formula; theory; remark; result
the reaction TiCl3* → TiCl2* + Cl* on Si-terminated TiSi(210) (axes b < c < a); harmonic transition-state theory on rev-vdW-DF2; this method missed its lab check on barriers; "log10 of the forward rate coefficient in s⁻¹ at 200 °C 6.0; log10 of the forward rate coefficient in s⁻¹ at 300 °C 7.2; log10 of the forward rate coefficient in s⁻¹ at 400 °C 8.0; log10 of the reverse rate constant in s⁻¹ at 300 °C, per site at unit coverages 10.5"
the reaction CH3F* → CH3* + F* on Mo(110); harmonic transition-state theory on RPBE//rev-vdW-DF2; -; "log10 of the forward rate coefficient in s⁻¹ at 200 °C 5.5; log10 of the forward rate coefficient in s⁻¹ at 300 °C 6.9; log10 of the forward rate coefficient in s⁻¹ at 400 °C 7.8; log10 of the reverse rate constant in s⁻¹ at 300 °C, per site at unit coverages -9.0; log10 of the reactive sticking probability at 300 °C -8.8"